Relaxed structures from a DFT study of interstitial H near the interface of Si3N4 on the polar faces of Al0.25Ga0.75N

They can include metastable forms and reference structures, such as a clean host or a free molecule. Learned potentials proposed many of the starting structures, and made any amorphous part.

A periodic cell (Al40Ga110H43N292Si100, charge +1), relaxed in HSE06:
585
Lattice="11.0371 11.4701 0 -11.9201 11.4701 0 -0.3003 -0.2072 23.7841" pbc="T T T"
H -4.164 10.306 0.014
H 7.269 10.318 0.014
N 0.04 6.639 0.528
N -1.723 12.674 0.472
N 9.753 12.674 0.458
N -0.403 18.102 0.531
N -2.307 4.415 0.672
N -2.748 15.881 0.675
N 0.741 3.549 0.823
N 2.124 8.903 0.842
N -0.913 9.686 0.823
N -7.172 11.072 0.761
N 4.305 11.078 0.767
N -4.928 13.453 0.795
N 6.543 13.452 0.795
N -8.091 14.192 0.823
N 3.389 14.185 0.828
N 0.309 14.994 0.832
N -5.832 16.501 0.759
N 5.648 16.498 0.76
N 1.698 20.353 0.807
N -1.369 21.143 0.796
N -3.172 7.376 0.914
N -6.23 8.041 0.909
N 5.241 8.044 0.911
N -3.623 18.843 0.912
N 3.099 5.81 0.954
N -4.001 10.418 1.002
N 7.465 10.422 0.998
N 1.195 11.888 0.954
N 2.664 17.27 0.955
N -10.291 11.896 1.064
Ga -3.171 13.969 1.238
Ga 8.279 13.986 1.241
Al 0.314 1.778 1.334
Ga -1.339 7.867 1.331
Al -2.221 10.973 1.318
Al 9.237 10.969 1.309
Ga -1.794 19.308 1.328
Ga -0.538 4.904 1.389
Ga -3.649 5.58 1.438
Ga 1.788 7.058 1.371
Al 0.84 10.193 1.422
Ga -5.357 11.744 1.418
Ga 6.089 11.746 1.421
Ga -8.442 12.394 1.44
Ga 2.921 12.365 1.432
Al -0.035 13.15 1.353
Ga -6.218 14.675 1.394
Ga 5.239 14.665 1.393
Ga -0.97 16.336 1.391
Ga -4.088 17.043 1.439
Ga 1.346 18.497 1.369
Al 0.377 21.542 1.388
Ga 2.578 4.108 1.458
Al 4.762 6.273 1.451
Ga -4.486 8.63 1.544
Ga 6.981 8.633 1.541
Ga -7.566 9.319 1.492
Ga 3.899 9.334 1.494
Ga 2.137 15.559 1.455
Al 4.325 17.735 1.451
H -10.408 11.887 2.077
N -2.68 2.516 3.246
N -2.252 10.939 3.234
N 9.231 10.938 3.224
N -3.129 13.987 3.248
N 0.376 1.739 3.256
N -0.513 4.845 3.302
N -1.376 7.841 3.29
N 0.861 10.077 3.328
N -0.084 13.228 3.269
N -0.957 16.319 3.304
N -1.816 19.316 3.286
N 0.426 21.567 3.3
N 2.574 4.053 3.4
N -3.652 5.549 3.361
N -6.653 6.33 3.37
N 4.825 6.329 3.37
N 1.733 7.113 3.367
N -4.531 8.615 3.45
N 6.949 8.615 3.448
N -7.582 9.323 3.413
N 3.898 9.323 3.418
N -5.396 11.676 3.364
N 6.086 11.677 3.367
N -8.441 12.42 3.379
N 3.053 12.427 3.379
N -6.261 14.791 3.351
N 5.221 14.793 3.352
N 2.133 15.527 3.401
N -4.095 17.019 3.362
N 1.289 18.589 3.361
Ga -2.277 4.29 3.95
Al 3.041 5.833 3.921
Ga -0.93 9.649 3.931
Ga 1.246 11.918 3.915
Ga -1.821 12.714 3.941
Ga 9.654 12.71 3.94
Ga -4.919 13.485 3.928
Ga 6.555 13.484 3.926
Ga -2.718 15.757 3.949
Al 2.601 17.299 3.918
Ga -1.378 21.118 3.928
Ga 0.803 3.526 3.966
Ga -0.032 6.611 3.992
Ga -3.147 7.342 3.978
Al -6.26 8.076 4.014
Al 5.215 8.08 4.013
Al 2.139 8.856 3.997
Ga -4.022 10.434 3.971
Ga 7.449 10.435 3.968
Ga -7.125 11.138 4.039
Ga 4.344 11.145 4.034
Ga -10.218 11.918 4.048
Ga -8.014 14.234 3.994
Ga 3.462 14.226 3.987
Ga 0.362 14.991 3.964
Al -5.832 16.529 3.974
Al 5.647 16.526 3.973
Ga -0.476 18.076 3.99
Ga -3.592 18.812 3.976
Al 1.7 20.323 3.995
N 2.999 5.84 5.846
N 2.557 17.315 5.843
N -1.375 1.227 5.888
N 0.775 3.539 5.916
N -2.225 4.299 5.897
N -0.031 6.557 5.939
N -3.143 7.36 5.911
N -6.288 8.131 5.891
N 5.194 8.128 5.891
N -9.317 8.857 5.892
N 2.165 8.851 5.896
N -0.943 9.65 5.88
N -4.056 10.455 5.919
N 7.427 10.455 5.917
N -10.223 11.929 5.949
N 1.254 11.931 5.887
N -1.823 12.697 5.891
N -4.933 13.428 5.897
N 6.549 13.428 5.896
N -8.026 14.217 5.93
N 3.455 14.221 5.926
N 0.334 15.015 5.916
N -2.668 15.77 5.897
N -5.813 16.512 5.856
N 5.666 16.513 5.856
N -0.472 18.03 5.937
N -3.584 18.831 5.909
N -1.378 21.123 5.875
N -7.111 11.13 5.984
N 4.37 11.129 5.982
Ga -2.718 2.499 6.512
Ga 2.57 4.053 6.527
Al -0.496 4.803 6.524
Ga -3.605 5.558 6.498
Ga -6.705 6.319 6.515
Ga 4.774 6.32 6.516
Al 1.723 7.094 6.491
Ga -1.365 7.874 6.534
Ga -4.502 8.643 6.506
Ga 6.976 8.644 6.505
Al -7.583 9.363 6.527
Al 3.895 9.364 6.523
Ga 0.833 10.146 6.547
Ga -2.266 10.916 6.543
Ga 9.211 10.916 6.545
Al -5.368 11.683 6.535
Al 6.107 11.683 6.531
Ga -3.156 13.968 6.513
Ga -6.248 14.73 6.536
Ga 5.227 14.729 6.532
Ga 2.128 15.521 6.52
Al -0.937 16.27 6.522
Ga -4.046 17.027 6.497
Al 1.281 18.561 6.49
Ga -1.808 19.341 6.533
Ga 0.373 1.749 6.584
Ga -10.651 10.128 6.577
Ga -8.448 12.439 6.593
Ga 3.012 12.434 6.562
Ga -0.055 13.207 6.556
N -0.486 4.787 8.417
N -3.651 5.551 8.431
N 1.727 7.093 8.379
N -4.533 8.625 8.447
N 6.946 8.626 8.447
N -7.557 9.328 8.414
N 3.923 9.327 8.411
N -5.384 11.685 8.436
N 6.097 11.685 8.433
N -0.929 16.26 8.416
N -4.093 17.023 8.431
N 1.285 18.566 8.378
N 0.416 1.701 8.539
N -2.72 2.5 8.451
N 2.611 4.005 8.483
N -6.652 6.314 8.472
N 4.827 6.313 8.473
N -1.373 7.909 8.473
N -10.633 10.187 8.533
N 0.846 10.189 8.518
N -2.267 10.913 8.493
N 9.213 10.913 8.493
N -8.494 12.47 8.54
N 2.982 12.47 8.522
N -0.025 13.17 8.524
N -3.163 13.971 8.452
N -6.289 14.753 8.49
N 5.191 14.753 8.487
N 2.17 15.477 8.479
N -1.814 19.381 8.472
Ga -2.279 4.309 9.03
Ga -0.038 6.602 9.026
Ga -3.165 7.358 9.017
Al -6.255 8.087 9.03
Al 5.223 8.088 9.029
Ga -2.721 15.779 9.029
Ga -0.48 18.071 9.026
Ga -3.607 18.828 9.017
Ga -1.395 1.233 9.117
Ga 0.844 3.518 9.14
Al -5.372 5.031 9.051
Ga 3.022 5.815 9.092
Ga -9.322 8.851 9.119
Ga 2.154 8.856 9.109
Ga -4.05 10.407 9.087
Ga 7.426 10.407 9.086
Ga -7.163 11.129 9.075
Ga 4.311 11.132 9.063
Ga -1.832 12.704 9.108
Ga -4.938 13.468 9.094
Ga 6.539 13.468 9.091
Al -8.02 14.23 9.113
Al 3.456 14.227 9.101
Ga 0.402 14.985 9.129
Al -5.813 16.503 9.052
Ga 2.58 17.283 9.09
Ga -0.919 9.692 9.191
Al -10.203 11.922 9.179
Al 1.276 11.922 9.165
Ga -1.365 21.161 9.2
N -5.351 4.998 10.943
N -0.018 6.639 10.948
N -3.137 7.379 10.924
N -6.268 8.083 10.916
N 5.211 8.082 10.915
N -5.792 16.468 10.944
N -0.46 18.11 10.948
N -3.578 18.849 10.923
N -2.283 4.31 10.951
N 2.964 5.84 11.037
N -4.048 10.409 11.049
N 7.43 10.409 11.047
N -7.213 11.044 11.011
N 4.266 11.045 11.002
N -8.017 14.234 11.008
N 3.461 14.234 11
N -2.724 15.781 10.951
N 2.523 17.31 11.036
N -1.412 1.293 11.056
N 0.82 3.496 11.132
N -9.3 8.803 11.081
N 2.177 8.804 11.075
N -10.234 11.92 11.096
N 1.245 11.92 11.087
N -1.852 12.763 11.05
N -4.882 13.449 11.062
N 6.596 13.449 11.06
N 0.379 14.965 11.124
N -0.922 9.752 11.208
N -1.365 21.222 11.213
Ga -0.512 4.864 11.529
Ga -0.952 16.333 11.526
Al -2.694 2.578 11.579
Ga -3.618 5.617 11.582
Ga -6.696 6.268 11.558
Ga 4.783 6.269 11.559
Ga -1.382 7.898 11.603
Ga -4.496 8.593 11.565
Ga 6.982 8.593 11.565
Al -7.551 9.261 11.606
Al 3.926 9.262 11.6
Ga -5.453 11.636 11.596
Ga 6.023 11.636 11.592
Al -0.087 13.177 11.644
Al -3.133 14.047 11.577
Ga -6.249 14.698 11.633
Ga 5.226 14.697 11.628
Ga -4.059 17.087 11.582
Ga -1.824 19.366 11.605
Al 0.352 1.707 11.652
Al 1.668 7.071 11.676
Ga -8.444 12.435 11.711
Ga 3.034 12.435 11.703
Al 1.227 18.538 11.678
Ga 2.604 4.058 11.787
Ga -2.347 11.026 11.755
Ga 9.128 11.025 11.761
Ga 2.162 15.525 11.781
Ga -10.537 10.114 11.87
Ga 0.942 10.116 11.864
H 0.233 1.508 13.23
H -0.204 12.977 13.223
H -8.215 12.589 13.293
H 3.268 12.59 13.285
N -2.538 2.945 13.384
N -5.824 11.495 13.428
N 5.654 11.493 13.425
N -2.978 14.414 13.383
N -0.684 5.197 13.454
N -3.403 5.765 13.495
N -6.47 6.1 13.454
N 5.008 6.1 13.456
N 1.387 7.155 13.547
N -1.493 7.81 13.494
N -4.504 8.273 13.451
N 6.974 8.273 13.451
N -1.125 16.667 13.452
N -3.845 17.235 13.495
N 0.945 18.625 13.549
N -1.935 19.28 13.496
N -7.425 8.684 13.555
N 4.052 8.685 13.553
N 2.949 4.278 13.662
N -6.348 14.608 13.736
N 5.129 14.607 13.731
N 2.506 15.748 13.658
N -9.907 9.831 13.814
N 1.57 9.831 13.812
N -2.9 11.475 13.807
N 8.578 11.473 13.807
H -0.02 4.532 13.877
Si -2.328 4.564 13.93
H -7.218 9.616 13.947
H 4.259 9.618 13.943
H 6.099 14.861 13.945
Si -2.769 16.034 13.929
H -0.46 16.003 13.876
Si -3.088 7.407 14.006
Si -5.994 7.61 14.041
Si 5.483 7.611 14.041
H -5.378 14.864 13.951
Si -3.531 18.876 14.006
Si -0.22 6.838 14.113
Si -0.662 18.307 14.114
Si -7.371 16.121 14.218
Si 4.106 16.12 14.215
H 0.452 2.65 14.306
Si 2.378 8.346 14.312
H 0.008 14.12 14.307
Si 1.937 19.815 14.313
H -2.161 10.983 14.359
H 9.316 10.982 14.36
Si -4.522 11.195 14.49
Si 6.954 11.194 14.489
Si -6.308 12.824 14.457
Si 5.168 12.823 14.454
Si -3.078 13.197 14.568
Si 8.399 13.196 14.567
N 0.555 3.389 15.011
N 0.113 14.861 15.009
Si 2.173 3.906 15.127
Si -10.579 10.606 15.109
Si 0.897 10.606 15.108
Si 1.731 15.377 15.124
N -4.656 12.86 15.154
N 6.821 12.859 15.151
N -10.39 12.277 15.381
N 1.086 12.278 15.379
N -0.806 10.655 15.53
N -1.245 22.125 15.527
N -2.275 4.316 15.597
N -2.716 15.787 15.596
N -3.019 7.855 15.712
N -8.551 14.217 15.712
N 2.927 14.217 15.708
N -3.463 19.323 15.713
N -1.378 1.839 15.766
N -5.794 7.656 15.753
N 5.683 7.656 15.752
N -4.893 10.181 15.788
N 6.585 10.181 15.788
N -7.259 11.948 15.772
N 4.218 11.948 15.769
N -1.819 13.31 15.767
N -0.391 6.789 15.866
N 4.256 16.309 15.947
N -0.833 18.258 15.866
Si -0.862 3.46 16.025
N -8.674 8.049 16.006
N 2.803 8.049 16.005
Si -1.303 14.931 16.025
N -7.222 16.309 15.951
Si -0.095 0.812 16.13
Si -0.537 12.282 16.134
Si -8.894 12.655 16.146
Si 2.582 12.655 16.142
H -2.44 5.106 16.204
H -2.881 16.577 16.203
N 1.942 5.254 16.256
Si -4.448 8.591 16.287
Si 7.028 8.591 16.287
N 1.5 16.726 16.253
Si -1.677 7.584 16.745
Si -7.109 7.934 16.745
Si 4.367 7.935 16.744
N -10.198 10.024 16.748
N 1.28 10.025 16.746
Si -2.121 19.052 16.745
Si -6.212 10.869 16.775
Si 5.265 10.871 16.774
Si -7.389 14.82 16.845
Si 4.089 14.82 16.842
H -5.512 13.528 16.926
H 5.968 13.53 16.925
Si 0.486 5.753 17.004
Si 0.045 17.222 17.004
Si 3.435 5.399 17.057
Si -0.369 10.202 17.147
Si 2.993 16.869 17.054
Si -0.812 21.671 17.145
Si -8.972 9.164 17.441
Si 2.506 9.166 17.442
N -7.24 9.58 17.378
N 4.238 9.581 17.376
N -0.414 4.217 17.468
N -0.856 15.688 17.468
N -6.234 13.834 17.583
N 5.244 13.835 17.58
H -4.674 6.058 17.697
H -5.117 17.526 17.702
N -1.182 8.917 17.787
N -9.33 12.831 17.793
N 2.147 12.832 17.787
N -1.626 20.387 17.784
N -0.147 0.317 17.855
N -2.081 6.435 17.941
N -0.589 11.787 17.859
N -2.523 17.904 17.942
N 4.048 6.709 17.951
N -4.401 8.772 18.004
N 7.075 8.772 18.004
N -5.079 11.594 18.032
N 6.397 11.596 18.031
N 3.606 18.178 17.951
N 3.494 4.011 18.066
N 3.052 15.483 18.061
H -9.901 12.099 18.185
H 1.583 12.098 18.186
N 0.599 6.75 18.439
N 0.158 18.22 18.438
H -3.167 13.616 18.502
H 8.297 13.621 18.521
Si -3.551 5.999 18.648
Si -4.112 10.364 18.727
Si 7.361 10.364 18.726
Si -3.993 17.469 18.651
Si -9.25 14.207 18.797
Si 2.23 14.206 18.794
Si -1.422 3.897 18.902
Si -1.86 15.365 18.905
N -1.834 2.214 18.976
Si -6.011 12.754 19.007
Si 5.459 12.756 19.007
N -2.273 13.683 18.978
N -3.127 4.436 19.198
Si -0.915 6.519 19.224
N -9.372 8.848 19.181
N 2.107 8.851 19.182
N -3.567 15.905 19.201
Si -1.355 17.986 19.224
Si -1.123 0.687 19.261
N 8.971 10.676 19.348
Si -1.558 12.159 19.272
N -2.505 10.676 19.353
Si -1.372 9.303 19.485
Si -1.818 20.77 19.481
Si -4.981 8.129 19.564
Si 6.496 8.129 19.565
Si 4.268 6.287 19.669
Si 3.826 17.754 19.668
N 1.297 3.037 19.831
Si 1.599 7.273 19.781
N -6.942 11.415 19.814
N 4.537 11.411 19.811
N 0.857 14.506 19.824
Si 1.158 18.738 19.782
N -0.552 4.984 19.931
N -0.991 16.454 19.933
N -8.124 13.775 19.997
N 3.37 13.77 19.979
N -6.501 16.384 20.031
N 4.978 16.383 20.029
N 2.557 5.867 20.123
N -3.984 6.867 20.1
N -6.587 7.932 20.118
N 4.891 7.931 20.12
N 2.118 17.336 20.126
N -4.425 18.338 20.103
N -1.585 7.78 20.169
N -4.843 9.759 20.166
N 6.637 9.757 20.168
N -5.532 13.961 20.225
N 5.952 13.961 20.224
N -2.024 19.248 20.168
Si -4.38 4.062 20.29
Si -4.819 15.53 20.292
N -0.028 9.893 20.438
Si -9.765 10.064 20.414
Si 1.716 10.068 20.421
N -9.789 11.792 20.361
N 1.695 11.793 20.358
N -0.472 21.364 20.433
Si 1.123 4.671 20.457
Si 0.683 16.133 20.465
Si -6.695 9.743 20.643
Si 4.781 9.746 20.648
Si -7.031 14.846 20.607
Si 4.449 14.842 20.61
Si -8.156 12.207 20.651
Si 3.328 12.207 20.652
Si 1.12 1.604 20.897
Si 0.685 13.074 20.903
H -0.831 22.18 20.94
N -0.497 0.939 20.99
H -0.386 10.705 20.954
N -0.933 12.41 20.996
Si -2.791 7.381 21.315
H 0.149 8.229 21.347
Si -3.23 18.851 21.316
H -0.3 19.694 21.345
N 0.694 7.369 21.398
N 0.253 18.839 21.401
N -8.342 9.892 21.515
N 3.14 9.892 21.517
Si -4.215 10.096 21.761
Si 7.259 10.094 21.762
N -4.137 4.33 22.031
N -3.547 11.749 22.018
N 7.925 11.755 22.012
N -4.577 15.796 22.033
N 0.776 4.834 22.175
N -1.936 6.035 22.211
N -3.283 8.746 22.176
N 8.208 8.753 22.176
N 0.33 16.301 22.181
N -2.38 17.504 22.213
Si -1.681 1.266 22.346
N -5.947 10.151 22.251
N 5.531 10.151 22.253
H -4.354 12.3 22.326
H 7.116 12.303 22.323
N -7.872 12.408 22.337
N 3.624 12.413 22.33
N -7.417 15.119 22.267
N 4.062 15.117 22.267
N 1.643 2.273 22.413
N -1.379 3.041 22.375
H -6.022 6.145 22.393
H 5.458 6.146 22.393
Si -2.109 12.727 22.37
N 1.223 13.769 22.393
N -1.815 14.507 22.381
Si -0.169 6.246 22.485
Si -0.614 17.709 22.485
Si -2.53 4.416 22.681
Si -2.965 15.878 22.684
Si -7.423 10.826 22.788
Si 4.05 10.831 22.8
Si -6.159 16.227 22.786
Si 5.315 16.224 22.787
Si 0.355 3.361 22.877
Si -8.502 13.892 22.881
Si 2.977 13.884 22.89
Si -0.075 14.821 22.892
H 1.892 8.686 23.606
H -1.259 9.463 23.586
H 1.479 20.104 23.573
H -1.765 20.894 23.56
H -3.526 7.335 23.689
H -6.497 7.881 23.674
H 4.97 7.89 23.676
H -3.976 18.798 23.687
